an interstitial H defect in the near-interface region of a SiO2/4H-SiC(11-20) stack (site in a-SiO2 at 2.2 Å from interface no. 1, coordinated by 1 O in the +1 state and by 1 O in the -1 state) was studied in HSE06 (remark: one site in one model; a metastable level; the defect moves or rebonds away from this site; the H stays a proton, with its electrons on the stack's own atoms; its depth differs with its charge; this method missed its lab check), where its position of the 0/-1 charge transition level relative to the valence-band maximum of 4H-SiC equals 2.05 eV, its 0/-1 ionization level below the CBM of 4H-SiC equals 1.09 eV, its (0/-1) charge transition level above the VBM of amorphous SiO2 equals 4.41 eV and its CTL (0/-1) depth below the a-SiO2 CBM equals 3.06 eV.